Simulation summary

formula; symmetry; method; remark; ΔE_f [eV/atom]
HfNi3; P63/mmc; PET-OMat-S (machine-learned potential); -; -0.53
spinel CdY₂Se₄; -; MACE-MPA-0 (machine-learned potential); -; -1.54
orthorhombic silver indium disulfide (AgInS₂); Ama2; revTPSS; doubtful: it includes the strain energy of another functional's geometry; -0.29
tetragonal CoCuAg₂; P4/mmm; r2SCAN meta-GGA; doubtful: it includes the strain energy of another functional's geometry; 0.30
tetragonal ScGa₂AlN₄; P4̄2m; r2SCAN meta-GGA; -; -1.12
orthorhombic Pb₂ZrSnO₆; Pmm2; DFT (PBE); -; -1.90
Sc5InN6; P2/m; DFT (PBE); -; -1.50
orthorhombic Cd₂ZnF₆; Immm; DFT (PBE); doubtful: it includes the strain energy of another functional's geometry; -2.14
Pb2ZrTiO6; P4mm; revPBE; doubtful: it includes the strain energy of another functional's geometry; -2.23
monoclinic HfZrTi₂Ge₂Si₆; C2; r2SCAN meta-GGA; -; -0.45
SnGeS3Se; P3m1; PET-MAD-S 1.6+D3(BJ) (machine-learned potential); -; -0.39
orthorhombic Cs₂Ga₂Br₃Cl₃; Fmm2; DFT-LDA; -; -1.59
hexagonal Pd₆SiGe₂; P6̄; PET-OMat-S (machine-learned potential); -; -0.58
tetragonal Hf₂TiSiO₈; I4̄m2; DFT (PBEsol); -; -3.30
trigonal Mg₂Zn₂S₃Se; P3m1; PW91; -; -1.11
cubic LiPt₂; Fd3̄m; DFT (PBE); -; -0.43